Simulation summary

The reaction SiH3(NSi2H6) → SiH3* + NSi2H6* at a full inhibitor layer of aniline (bound by aniline → C6H6N* + ½ H2; 5.4 per nm²), less one molecule per cell, on Cu(111) (clean surface) (1.48 nm² cell) was studied in r2SCAN+rVV10 (remark: the inhibitors move aside, over an unknown barrier), where its d(Si–N) of the reacting pair at the TS equals 2.21 Å, its d(Si–Cu) of the reacting pair at the TS equals 2.96 Å and its d(N–Cu) of the reacting pair at the TS equals 2.01 Å.